Calculated properties

We ran HISS on interstitial H near the interface of SiO2 on relaxed Si0.25Ge0.75(001) (host a-SiO2, depth from interface 2: 1.2 Å, bonded neighbors: 1 Ge at q = +1, 1 Si at q = -1) (remark: one site in one model; its rebonding leaves an atom further out short of a bond; its depth differs with its charge; the same calculation in HSE06 missed its lab check) and found that its defect transition level (+1/-1) above E_V of Si0.25Ge0.75 is 0.35 eV.